Compound & Method & Remark & ΔG$_{ads}$ (harmonic approximation, 200 °C, 10 Pa) [eV] & ΔG$_{ads}$ (harmonic approximation, 300 °C, 10 Pa) [eV] & ΔG$_{ads}$ (harmonic approximation, 400 °C, 10 Pa) [eV] \\
\hline
CH3C(O)CHCCH2 adsorbed on Mo(321) & r²SCAN+rVV10//rev-vdW-DF2 & the same calculation in rev-vdW-DF2 missed its lab check on binding energies & -3.59 & -3.26 & -2.94 \\
BH$_{2}$OC(CH$_{3}$)(CHC(CH$_{3}$)(O))(ads) on Ru(10-15) & r²SCAN+rVV10//rev-vdW-DF2 & the same calculation in rev-vdW-DF2 missed its lab check on binding energies & -2.25 & -1.94 & -1.64 \\
SiH$_{3}$N(CH$_{3}$)$_{2}$ on the Mo/Si-terminated (110) surface of tetragonal MoSi$_{2}$ & rev-vdW-DF2 & this method missed its lab check on binding energies; some starts fell apart, so it may be short-lived & -0.42 & -0.14 & 0.14 \\